Calculated properties

At the PBEsol level, GaBAl2N4 (Pm) shows a m_h* (harmonic average over directions) of 0.684 mₑ and a highest phonon frequency at q = 0 for the cell used in the calculation of 911.0 1/cm.
According to PBE+D3(BJ), a two-dimensional (2D) nanosheet of 2H-WSSe (thickness of 2 layers) has a m_h* (harmonic average over directions) of 1.070 mₑ.
According to r2SCAN, ordered SnGe0.5Si1.5N4 (Pm) (remark: doubtful) has a m_h* (harmonic average over directions) of 1.543 mₑ.
At the PBE+D3(BJ) level, ZnInAlO4 (Imma) (remark: doubtful) shows a m_h* (harmonic average over directions) of 1.335 mₑ.